Simulation summary

HSE06 hybrid DFT predicts that NaBaRhH₆ (sodium barium rhodium hydride) (space group F4̄3m, cubic) has a calculated minimum vertical gap between the valence and conduction bands of 4.37 eV, a calculated Eg^SOC of 4.32 eV and a calculated direct gap Eg,dir with spin-orbit coupling included of 4.34 eV.
HSE06 hybrid DFT predicts that GeO₆TiV (space group P4₂nm, tetragonal) has a calculated minimum vertical gap between the valence and conduction bands of 3.18 eV.
HSE06 hybrid DFT predicts that NaTlZnF₆ (sodium thallium zinc fluoride) (space group P3̄1c, trigonal) has a calculated minimum vertical gap between the valence and conduction bands of 4.99 eV, a calculated Eg^SOC of 4.93 eV and a calculated direct gap Eg,dir with spin-orbit coupling included of 4.98 eV.
HSE06 hybrid DFT predicts that LiPb2BrCl4 (space group C2/m) has a calculated minimum vertical gap between the valence and conduction bands of 4.14 eV, a calculated Eg^SOC of 3.34 eV and a calculated direct gap Eg,dir with spin-orbit coupling included of 3.40 eV.